Calculated properties

When a surface Si atom (bonded to 3 N, and to Cl of the adsorbate; 0.2 Å below the adsorbate-free surface's top heavy atom) beside reacted HCl (split into Cl (on Si) and H (on N)) on pristine β-Si₃N₄(0001) (adsorption density 0.67 nm⁻²) is calculated with r²SCAN+rVV10 (remark: the surface is metastable, as it has a lower form; other products may be lower), the shortest Si–N bond is 1.71 angstrom, the maximum bond distance r_max(Si–N) is 1.79 angstrom and the surface–adsorbate Si–Cl bond length is 2.02 angstrom.